r2SCAN ΔSCF gives a complex of a substitutional niobium impurity at the tungsten site and a substitutional chlorine impurity at the sulfur site (NbW–ClS) in 2H-WS2 (2H polytype, at the measured lattice, charge 0, atom: Nb with 5 S at 2.43 to 2.44 Å and 1 Cl at 2.50 Å, part of the defect) (remark: such values missed their lab check, which had only other elements) a Nb 3d core-level binding energy shift relative to substitutional Nb on the W site in charge state -1 of 0.70 eV, a Nb 3d BE shift due to initial-state effects, relative to the Nb-on-W defect at q = -1 of 0.73 eV and a Nb 3d XPS shift due to final-state effects (referenced to niobium substituting for tungsten in the -1 charge state) of -0.03 eV.